Calculated properties

1. chlorine atom bound to the bare rhodium(111) surface, 1.01/nm² coverage: rev-vdW-DF2 length of the shortest adsorbate-to-surface Cl-Rh bond 2.42 Å